First-principles data

the gas-phase reaction NiCl2(PMe3)2 → NiCl(PMe3)2 + Cl; PBE0-D3(BJ) (remark: a ground state's spin is unsure); d(Ni-Cl) to the leaving ligand in the reactant 2.158 Å; total bond order to the leaving ligand (Wiberg-Mayer analysis) 0.46; relaxed stretching force constant of the bond being broken 171 N/m; sum of Bader atomic charges over the leaving ligand in the reactant -0.61 e; non-ZPE-corrected dissociation energy to fragments in their unrelaxed geometries 373 kJ mol⁻¹